Ni$_{\mathrm{Co}}^{0}$ in copper cobalt nickel oxide CuCoNiO$_4$ (space group #74) (28-atom host supercell) was studied in HISS (remark: doubtful: the cells may be in different spin or electronic states, so their differences needn't come from the stated change), where its computed largest eigenvalue gap in the neighborhood of the Fermi level equals 0.847 eV and its computed gap between the highest occupied and lowest unoccupied levels equals 0.847 eV.

Within DFT-LDA, the (0 0 1) intermetallic Ni$_4$InSn$_6$ surface (space group #121) (film thickness 14.1 Å) is found to have a work function Φ of 4.69 eV.

HfSi4Ge2C7 (space group Cm) was studied in PET-OMAD-S (machine-learned potential), where its isotropic aggregate V$_S$ equals 4.614 km/s and its Debye temperature from elastic constants equals 675.4 K.

TiPtS4 (space group I41md) was studied in HSEsol, where its computed VBM–CBM gap equals 0.00 eV.

Within HSE06 hybrid DFT, Co$_{\mathrm{Ni}}$ in intermetallic Ag$_3$Cu$_2$NiSn$_2$ (space group #115) (on 1 of 4 sublattice sites) (remark: doubtful: it includes the strain energy of another functional's geometry) is found to have a substitution energy of 1.47 eV.

The (11-20) surface of Co6PdNi (space group P3m1) (6.3 Å film) was studied in HSEsol, where its computed VBM–CBM gap equals 0.00 eV.

A (0 1 0)-oriented surface of indium gallium phosphide InGaP$_2$ (space group #8) (film thickness 6.0 Å) was studied in HSE06 hybrid DFT, where its mean nearest-neighbour distance equals 2.396 Å, its slab thickness between the outermost nuclei equals 4.538 Å and its shortest nearest-neighbor distance equals 2.320 Å.

Within rMGGAC, In substituting for Si (site 3 of 4) in 8H-SiC (space group P63mc) (12.5% In) (remark: doubtful) is found to have a total spin magnetic moment of the cell of 0.235 μ_B and a largest single-site spin moment (m$_{max}$) of 0.123 μ_B.

Within DFT (PBEsol), a neutral Sn vacancy in UNi4Sn (space group F-43m) (24-atom cell) is found to have an electronic DOS in a window of about ±0.4 eV centered on the Fermi energy of 1.643 states/eV per atom, a spin polarisation near the Fermi level of 9.16 % and a largest single-site spin moment (m$_{max}$) of 0.178 μ_B.

Within r²SCAN+rVV10+SOC, the (110) surface of V3Rh2Pt (space group P4/mmm) (5.7 Å film) is found to have a work function Φ of 4.80 eV.

A neutral In-on-Al antisite (site 5 of 5) in In3Al5N7P (space group P3m1) (48-atom cell, from the pure elements) was studied in DFT (PBEsol), where its formation energy E$_f$ equals 1.84 eV.

Within GW (G0W0 from PBE), the indium gallium aluminum nitride In$_2$GaAl$_5$N$_8$ (space group #8) is found to have a computed largest eigenvalue gap in the neighborhood of the Fermi level of 2.964 eV and a computed gap between the highest occupied and lowest unoccupied levels of 2.964 eV.

Within DFT-LDA, a (1 0 0)-oriented surface of rubidium strontium antimonide RbSrSb (space group #129) (film thickness 8.4 Å) (remark: doubtful: it includes the strain energy of another functional's geometry) is found to have a surface energy σ of 0.43 J m⁻².

Within DFT (PBEsol), V$_{\mathrm{Al}}^{0}$ (site 2 of 3) in indium gallium aluminum phosphide In$_2$GaAl$_3$P$_6$ (space group #156) (36-atom cell, μ$_i$ = μ$_i$(pure element)) (remark: doubtful) is found to have a formation energy E$_f$ of 4.68 eV.

Within vdW-DF3-opt1, a (110) film of NbPd2 (about 9 Å thick, with Ti for the outermost Nb) is found to have an electronic DOS in a window of about ±0.2 eV centered on the Fermi energy of 0.740 states/eV per atom.

FeAuZn (space group P4/nmm) was studied in SevenNet-l3i5 (machine-learned potential) (remark: doubtful: it relaxed to a cell whose proportions differ from the given one's by over 8%), where its bulk modulus K equals 123 GPa.

Al substituting for Fe (site 1 of 3) in Ti4Fe3Pd (space group P4/mmm) (1 in 12) was studied in PBEsol+DMFT, where its largest long-lived d-shell local moment in the paramagnetic state equals 0.540 μ_B and its largest instantaneous d-shell moment m$_{inst}$ equals 1.847 μ_B.

Within DFT (PBEsol), the (100) surface of Pt8Ni (space group I4/mmm) (4.1 Å film) is found to have a work function Φ of 5.30 eV.

Re$_{\mathrm{Hf}}$ in 1T-HfSe$_2$ (space group #164) (on 1 of 18 sublattice sites) was studied in GW (G0W0 from r²SCAN), where its computed largest eigenvalue gap in the neighborhood of the Fermi level equals 0.982 eV and its computed gap between the highest occupied and lowest unoccupied levels equals 0.982 eV. In the lab, HfSe2 (P-3m1) shows a band gap of 1.13 eV (n-type).

Within HISS, Si$_{\mathrm{Ge}}$ (site 3 of 5) in titanium zinc germanide Ti$_4$ZnGe$_7$ (space group #119) (14.3% Si doping) is found to have an electronic DOS in a window of about ±0.4 eV centered on the Fermi energy of 0.294 states/eV per atom.

A (10-10) film of Mg3RhCu2In3 (about 13 Å thick (on the ordered crystal's own axes), with Ga for the outermost In) was studied in vdW-DF3-opt2 (remark: doubtful), where its electronic DOS in a window of about ±0.2 eV centered on the Fermi energy equals 0.365 states/eV per atom.

A (11$\bar{2}$0)-oriented surface of scandium indium aluminum nitride ScIn$_2$AlN$_4$ (space group #160) (film thickness 4.7 Å) was studied in DFT (PBEsol), where its surface energy σ equals 2.24 J m⁻².

Within HSE06 hybrid DFT, Ta substituting for Sc in Sc2Pd8Te (space group P4/mmm) (1 in 6) is found to have a substitution energy of 1.87 eV.

Within DFT (PBEsol), a (11$\bar{2}$0)-oriented surface of francium chromium selenide FrCrSe$_2$ (space group #160) (film thickness 3.9 Å) is found to have a surface energy σ of 0.21 J m⁻².